First-principles data

B3Cr3Pd (space group Cmcm, #63) by DFT (r2SCAN) -> free-carrier plasma frequency 2.83 eV, Fermi velocity vF (rms) 3.01 ×10⁵ m/s, resistivity–mean free path product (ρλ) 19.1 ×10⁻¹⁶ Ω m², minimum plasma frequency 1.41 eV, ωp,max 4.16 eV, best-axis ρλ 9.20 ×10⁻¹⁶ Ω m²
CaPdPt8Sr2 (space group R-3m, #166) by DFT (r2SCAN) -> free-carrier plasma frequency 3.21 eV, Fermi velocity vF (rms) 3.45 ×10⁵ m/s, resistivity–mean free path product (ρλ) 19.6 ×10⁻¹⁶ Ω m², minimum plasma frequency 2.28 eV, ωp,max 3.59 eV, best-axis ρλ 16.7 ×10⁻¹⁶ Ω m²
Ge4Li3Ni4 (space group I-43m, #217) by DFT (r2SCAN) -> free-carrier plasma frequency 3.57 eV, Fermi velocity vF (rms) 4.67 ×10⁵ m/s, resistivity–mean free path product (ρλ) 18.6 ×10⁻¹⁶ Ω m²
Au4Li15 (space group I-43d, #220) by DFT (r2SCAN) -> free-carrier plasma frequency 3.19 eV, Fermi velocity vF (rms) 4.60 ×10⁵ m/s, resistivity–mean free path product (ρλ) 24.0 ×10⁻¹⁶ Ω m²